DFT results

At the r2SCAN level, Y3RuZn2 in P4/mmm shows an E_f of -0.40 eV/atom.
At the r2SCAN level, Co2B in Fddd shows an E_f of -0.18 eV/atom.
According to r²SCAN+rVV10, K2BiAuCl6 in P1 has an E_f of -1.45 eV/atom.
At the r2SCAN level, Sm2H4S in R-3m shows an E_f of -1.18 eV/atom.
According to r²SCAN+rVV10, Rb2CoFeSe4 in Fddd has an E_f of -0.82 eV/atom.
According to r²SCAN+U, MnVO4 in Cm has an E_f of -2.17 eV/atom.
According to r2SCAN, YBe13 in Fm-3c has an E_f of -0.20 eV/atom.
According to r2SCAN, MgAg3Zn2 in Cmmm has an E_f of -0.09 eV/atom.
According to r2SCAN, Hf3CAs in Cmcm has an E_f of -1.03 eV/atom.
At the r2SCAN level, YbPdTl in P-62m shows an E_f of -0.67 eV/atom.
At the r²SCAN+U level, CeCoO3 in Cmcm shows an E_f of -2.61 eV/atom.
At the r2SCAN level, Lu2Au2Sn in P42/mnm shows an E_f of -0.87 eV/atom.
At the r2SCAN level, Ti4CoRh3 in P4/mmm shows an E_f of -0.70 eV/atom.
According to r²SCAN+U, Li2Mn3O7 in P-1 has an E_f of -2.02 eV/atom.
According to r2SCAN, SrAu5 in R32 has an E_f of -0.31 eV/atom.
According to r2SCAN, In3NpF7 in Cm has an E_f of -2.77 eV/atom.
According to r2SCAN, ordered Sr0.5Ca0.5Sn2 in F-43m has an E_f of -0.40 eV/atom.
At the r2SCAN level, lopezite (K2Cr2O7) shows an E_f of -2.03 eV/atom. In experiments on K2Cr2O7 (P-1), the formation enthalpy is -2061.5 kJ/mol, or -1.9424 eV/atom (298.15 K).
According to r2SCAN, VAgSb in P4/nmm has an E_f of -0.02 eV/atom.
At the r2SCAN level, Ni2SnAs in Pmmn shows an E_f of -0.28 eV/atom.
According to r2SCAN, SrPtZnSi2 in I-4m2 has an E_f of -0.66 eV/atom.
At the r2SCAN level, ZrFe4Au in F-43m shows an E_f of -0.15 eV/atom.
At the r2SCAN level, Sr3In8Ga3 in Immm shows an E_f of -0.38 eV/atom.
According to r2SCAN, Ba2Pd8P in Amm2 has an E_f of -0.59 eV/atom.
At the r2SCAN level, Co3NiP2 in Pmc2_1 shows an E_f of -0.45 eV/atom.
According to r2SCAN, La2Ge in Pnma has an E_f of -0.73 eV/atom.
At the r2SCAN level, Cu2Ag3Au3 in Immm shows an E_f of -0.04 eV/atom.
At the r2SCAN level, Li3Sc3RhO8 in R-3m shows an E_f of -2.71 eV/atom.
According to r2SCAN, SrPtH3 in C2/c has an E_f of -0.66 eV/atom.
According to r2SCAN, Sr12Ca6Mg in R-3 has an E_f of 0.03 eV/atom.
At the r2SCAN level, CsCO2N4 in P-1 shows an E_f of -0.18 eV/atom.
At the r2SCAN level, NaCdAs in Pnma shows an E_f of -0.51 eV/atom.